Calculated properties

- MnSiS<sub>3</sub>, freestanding sheet: SevenNet-0 (machine-learned potential) (remark: doubtful: it includes the strain energy of another functional's geometry) energy of formation -0.38 eV/atom
- TiHfSnBaO<sub>6</sub> (space group F-43m, cubic): RPBE energy of formation -2.55 eV/atom
- FeKSiO<sub>4</sub> (space group Pna2<sub>1</sub>, orthorhombic): PBE+U energy of formation -2.51 eV/atom
- cubic PbVO3 (space group Pm-3m): r2SCAN+rVV10 (remark: doubtful: it includes the strain energy of another functional's geometry) energy of formation -2.20 eV/atom